Calculated properties

Q: What does r2SCAN give for InGaZnO4 (R3m) with La on 6.25% of the In sites (7.7×10²⁰ cm⁻³) (crystal with Ga and Zn in separate layers, periodic array of neutral dopants, at the undoped r2SCAN lattice, site symmetry 3m) (remark: not checked against measurements)?
A: The average La nearest-neighbor distance is 2.386 Å, the shortest distance from La to an atom in its first coordination shell is 2.383 Å, the longest bond distance from La to its first coordination shell is 2.389 Å, the shift of La away from its nominal lattice site is 0.02 Å and the ⟨dNN⟩ of the replaced atom in the pure host is 2.188 Å.